DFT results

Within LAK on r2SCAN geometries, an In atom (bonded to 5 O; 2.62 Å from the defect) at an O vacancy (charge +2; the missing O was bonded to 1 In and 2 Ga; nearest metals Ga at 2.4 Å, Ga at 2.6 Å, In at 2.6 Å, In at 3.0 Å and Ga at 3.1 Å) in amorphous InGaO_x (In/Ga = 1/5) (remark: such values missed their lab check, which had only other elements; a learned potential made the glass; includes a lasting rearrangement of the glass) is found to have a quadrupole coupling C_Q of ¹¹⁵In of 414 MHz. Within r2SCAN, an In atom (with a share of the trapped electrons; neighbours O at 2.20, 2.21, 2.28, 2.36 and 2.38 Å; nearest metal In at 2.85 Å; 2.12 Å from the defect) at an O vacancy holding one H (charge -1; as H on metal; the missing O was bonded to 2 In and 2 Zn; nearest metals In at 2.0 Å, Zn at 2.0 Å, In at 2.1 Å, Zn at 2.3 Å and Ga at 3.4 Å) in amorphous multicomponent oxide with In, Ga and Zn cations in a mole ratio of 2:1:2 (remark: such values missed their lab check, which had only other elements; a learned potential made the glass; it may ionize in a larger cell; metals trap two of the electrons, and in HSE06 such forms are almost never as stable as charge +1) is found to have a quadrupole coupling C_Q of ¹¹⁵In of -246 MHz and a field-gradient asymmetry η of 0.79. Within r2SCAN, an In atom (neighbours O at 2.06, 2.09, 2.12, 2.19 and 2.44 Å; nearest metal Ga at 3.40 Å; 2.34 Å from the defect) at an O vacancy (charge +2; the missing O was bonded to 2 In and 2 Zn; nearest metals In at 2.3 Å, In at 2.6 Å, Zn at 2.7 Å, Zn at 3.0 Å and Zn at 3.1 Å) in amorphous multicomponent oxide with In, Ga and Zn cations in a mole ratio of 2:1:3 (remark: such values missed their lab check, which had only other elements; a learned potential made the glass; the sign means little, as η is near 1) is found to have a quadrupole coupling C_Q of ¹¹⁵In of -143 MHz and a field-gradient asymmetry η of 0.97. Within r2SCAN, an In atom (bonded to 5 O and 1 H; to 6 O without the defect; 1.84 Å from the defect) at an O vacancy with one H 2.7 Å away (charge -1; as H on metal; the missing O was bonded to 1 In and 3 Zn; the metals nearest to the vacant site are Zn at 1.6 Å, Zn at 1.8 Å, In at 2.0 Å, Zn at 2.2 Å and Zn at 3.1 Å) in amorphous multicomponent oxide with In, Ga and Zn cations in a mole ratio of 5:1:6 (remark: such values missed their lab check, which had only other elements; a learned potential made the glass; it may ionize in a larger cell; metals trap two of the electrons, and in HSE06 such forms are almost never as stable as charge +1) is found to have a quadrupole coupling C_Q of ¹¹⁵In of 115 MHz and a field-gradient asymmetry η of 0.63. An In atom (bonded to 6 O at 2.09 to 2.28 Å) in amorphous In-Ga oxide (In:Ga = 2:1) (defect-free, quenched sample 3) was studied in LAK on r2SCAN geometries (remark: such values missed their lab check, which had only other elements; a learned potential made the glass), where its quadrupole coupling C_Q of ¹¹⁵In equals 131 MHz. Within r2SCAN with semicore states, an In atom (bonded to 5 O at 2.03 to 2.24 Å) in amorphous In-Zn oxide (In:Zn = 2:1) (defect-free, quenched sample 6) (remark: such values missed their lab check, which had only other elements; a learned potential made the glass) is found to have a quadrupole coupling C_Q of ¹¹⁵In of -291 MHz. Within HSE06 on r2SCAN geometries, an In atom (bonded to 5 O; 2.88 Å from the defect) at an O vacancy (charge +2; the missing O was bonded to 2 In and 1 Zn; nearest metals Zn at 2.2 Å, In at 2.3 Å, In at 2.9 Å, Ga at 3.0 Å and In at 3.6 Å) in amorphous In-Ga-Zn oxide (In:Ga:Zn = 10:1:1) (remark: such values missed their lab check, which had only other elements; a learned potential made the glass) is found to have a quadrupole coupling C_Q of ¹¹⁵In of 400 MHz. Within HSE06 on r2SCAN geometries, an In atom (neighbours O at 2.06, 2.19, 2.24 and 2.32 Å; H at 1.73 Å; nearest metal Zn at 2.94 Å; 1.73 Å from the defect) at an O vacancy with one H 4.3 Å away (charge +1; as H on metal; the missing O was bonded to 3 Ga and 1 Zn; the metals nearest to the vacant site are Ga at 2.1 Å, Zn at 2.2 Å, Ga at 2.4 Å, Ga at 2.5 Å and Ga at 3.1 Å) in low-density amorphous structure of InGaZnO₄ at 5.53 grams per cubic centimetre (remark: such values missed their lab check, which had only other elements; a learned potential made the glass; the structure isn't a minimum in HSE06) is found to have a quadrupole coupling C_Q of ¹¹⁵In of -329 MHz and a field-gradient asymmetry η of 0.61. An In atom (bonded to 6 O; 2.44 Å from the defect) at interstitial H (charge -1; as a hydroxyl; nearest metals In at 2.4 Å, In at 2.5 Å, In at 2.7 Å, In at 2.9 Å and In at 2.9 Å) in amorphous In₂O₃ (a-In₂O₃) was studied in HSE06 on r2SCAN geometries (remark: such values missed their lab check, which had only other elements; a learned potential made the glass; it may ionize in a larger cell; metals trap two of the electrons, and in HSE06 such forms are almost never as stable as charge +1; includes a lasting rearrangement of the glass), where its quadrupole coupling C_Q of ¹¹⁵In equals 151 MHz. An In atom (bonded to 4 O at 2.05 to 2.14 Å) in amorphous multicomponent oxide with In, Ga and Zn cations in a mole ratio of 2:3:1 (quenched structure 3, no defects) was studied in LAK on r2SCAN geometries (remark: such values missed their lab check, which had only other elements; a learned potential made the glass; the sign means little, as η is near 1), where its quadrupole coupling C_Q of ¹¹⁵In equals -261 MHz. Within LAK on r2SCAN geometries, an In atom (bonded to 5 O; to 6 O without the defect; 2.15 Å from the defect) at an O vacancy (charge 0; the missing O was bonded to 1 In, 1 Ga and 1 Zn; nearest metals Ga at 1.4 Å, Zn at 1.6 Å, In at 2.1 Å, Zn at 3.3 Å and Zn at 3.4 Å) in amorphous In-Ga-Zn oxide (In:Ga:Zn = 5:1:3) (remark: such values missed their lab check, which had only other elements; a learned potential made the glass) is found to have a quadrupole coupling C_Q of ¹¹⁵In of 253 MHz. Within LAK on r2SCAN geometries, an In atom (bonded to 6 O at 2.12 to 2.33 Å) in amorphous InZnO_x (In/Zn = 1/2) (quenched structure 7, no defects) (remark: such values missed their lab check, which had only other elements; a learned potential made the glass) is found to have a quadrupole coupling C_Q of ¹¹⁵In of -130 MHz. An In atom (bonded to 6 O; 3.13 Å from the defect) at an O vacancy holding one H (charge -1; as H on metal; the missing O was bonded to 1 In and 3 Zn; nearest metals In at 1.5 Å, Zn at 1.8 Å, Zn at 1.9 Å, Zn at 2.2 Å and In at 3.3 Å) in amorphous In-Zn oxide (In:Zn = 1:3) was studied in r2SCAN (remark: such values missed their lab check, which had only other elements; a learned potential made the glass; it may ionize in a larger cell; metals trap two of the electrons, and in HSE06 such forms are almost never as stable as charge +1), where its quadrupole coupling C_Q of ¹¹⁵In equals 150 MHz and its field-gradient asymmetry η equals 0.72. Within HSE06 on r2SCAN geometries, an In atom (bonded to 5 O; 3.11 Å from the defect) at an O vacancy (charge +2; the missing O was bonded to 1 In and 3 Zn; nearest metals Zn at 2.4 Å, Zn at 2.5 Å, Zn at 2.7 Å, Zn at 3.1 Å and In at 3.1 Å) in amorphous InZnO_x (In/Zn = 1/5) (remark: such values missed their lab check, which had only other elements; a learned potential made the glass; includes a lasting rearrangement of the glass) is found to have a quadrupole coupling C_Q of ¹¹⁵In of 476 MHz. An In atom (bonded to 5 O; 2.70 Å from the defect) at interstitial H (charge -1; as a hydroxyl; nearest metals Ga at 2.5 Å, Ga at 2.7 Å, In at 2.7 Å, In at 2.7 Å and Zn at 2.8 Å) in amorphous multicomponent oxide with In, Ga and Zn cations in a mole ratio of 1:4:1 was studied in r2SCAN (remark: such values missed their lab check, which had only other elements; a learned potential made the glass; metals trap two of the electrons, and in HSE06 such forms are almost never as stable as charge +1; includes a lasting rearrangement of the glass), where its quadrupole coupling C_Q of ¹¹⁵In equals 276 MHz and its field-gradient asymmetry η equals 0.27. An In atom (bonded to 6 O; 2.92 Å from the defect) at an O vacancy (charge +2; the missing O was bonded to 4 In; nearest metals In at 2.3 Å, In at 2.5 Å, In at 2.6 Å, In at 2.9 Å and In at 3.2 Å) in amorphous multicomponent oxide with In, Ga and Zn cations in a mole ratio of 3:2:1 was studied in HSE06 on r2SCAN geometries (remark: such values missed their lab check, which had only other elements; a learned potential made the glass), where its quadrupole coupling C_Q of ¹¹⁵In equals 209 MHz.